DFT results

We ran PBE0-D3(BJ)/SMD//B3LYP-D4 with 12 explicit outer waters on the reaction of aqueous B(C2H3O2)(OH)2 with C2H4O2 to form B(C2H3O2)2(OH)(H2O) (ligand, in any protonation state: acetate) (remark: not checked against measurements, and ωB97M-V/SMD's mean absolute error on binding constants is 2.5 log units) and found that its log_10 K (25 °C) is 0.5.
We ran PBE0-D3(BJ)/SMD//B3LYP-D4 with no outer waters on the aqueous equilibrium [Ge(OH)6]²⁻ + C2H5NO2 ⇌ [Ge(C2H3NO2)(OH)4]²⁻ + 2 H2O (ligand, in any protonation state: acetohydroxamate) (remark: not checked against measurements, and ωB97M-V/SMD's mean absolute error on binding constants is 9.3 log units) and found that its log_10 K (25 °C) is 8.9.
We ran ωB97M-V/SMD//B3LYP-D4 with no outer waters on the aqueous conversion of [WO4]²⁻ to [WO3(C9H6NO)(OH)]²⁻ by uptake of one neutral C9H7NO molecule (ligand, in any protonation state: 8-hydroxyquinolinate) (remark: not checked against measurements, and ωB97M-V/SMD's mean absolute error on binding constants is 9.3 log units) and found that its log_10 K (25 °C) is -2.3 and its ΔG°_rxn(25 °C) is 12.9 kJ/mol.
When [NbO(C2O4)(OH)(H2O)2](aq) + C2H2O4(aq) = [NbO(C2HO4)(C2O4)(H2O)2](aq) + H2O (ligand, in any protonation state: oxalate) is calculated with LC-ωPBE-D3(BJ)/SMD//B3LYP-D4 with no outer waters (remark: not checked against measurements, and ωB97M-V/SMD's mean absolute error on binding constants is 9.3 log units), the log_10 K (25 °C) is 0.2.
We ran ωB97M-V/C-PCM//B3LYP-D4 with no outer waters on the aqueous conversion of [WO4]²⁻ to [WO3(C6H5O)(OH)]²⁻ by uptake of one neutral C6H6O molecule (ligand, in any protonation state: phenolate) (remark: not checked against measurements, and ωB97M-V/SMD's mean absolute error on binding constants is 9.3 log units) and found that its log_10 K (25 °C) is -3.9.
We ran ωB97M-V/C-PCM//B3LYP-D4 with no outer waters on the reaction of [Hf(OH)6]²⁻ with C2H6O2 in water to give [Hf(C2H5O2)(OH)5]²⁻ and H2O (ligand, in any protonation state: ethylene glycol) (remark: not checked against measurements, and ωB97M-V/SMD's mean absolute error on binding constants is 9.3 log units) and found that its log_10 K (25 °C) is 2.6.
We ran ωB97M-V/SMD//B3LYP-D4 with no outer waters on the aqueous equilibrium [Ge(OH)5]⁻ + C3H6O3 ⇌ [Ge(C3H4O3)(OH)3]⁻ + 2 H2O (ligand, in any protonation state: L-lactate) (remark: not checked against measurements, and ωB97M-V/SMD's mean absolute error on binding constants is 9.3 log units) and found that its log_10 K (25 °C) is 11.6 and its ΔG°_rxn(25 °C) is -66.0 kJ/mol.
When the reaction of aqueous VO(OH)3 with C4H6O6 to form VO(C4H4O6)(OH)(H2O)2 (ligand, in any protonation state: L-tartrate) is calculated with PBE0-D3(BJ)/SMD//B3LYP-D4 with no outer waters (remark: not checked against measurements, and ωB97M-V/SMD's mean absolute error on binding constants is 9.3 log units), the log_10 K (25 °C) is -2.6.